Zr12In2BiSb (#202) | optPBE-vdW (remark: doubtful: it includes the strain energy of another functional's geometry) | excess enthalpy over a mechanical mixture of Pm-3 Zr6InBi and Pm-3 Zr6InSb -5.718 meV/atom